Si dangling bond (backed by two O and one Si) with P in place of the Si near the interface of SiO2 on Si0.75Ge0.25(110) strained to Si, 1.4 Å into the amorphous SiO2 from interface 1
functional: r2SCAN meta-GGA
remark: one site in one model; shallow levels aren't counted
charge state stable throughout the band gap of Si0.75Ge0.25: 0.00 e

P on Si's site near the interface of HfO2/SiO2 on Si0.75Ge0.25(001) strained to Si, 3.1 Å into the Si0.75Ge0.25 from interface 1, the upper (001) face of Si0.75Ge0.25 against SiO2
functional: HSE06 hybrid DFT
remark: one site in one model; shallow levels aren't counted
charge state stable throughout the band gap of Si0.75Ge0.25: 1 e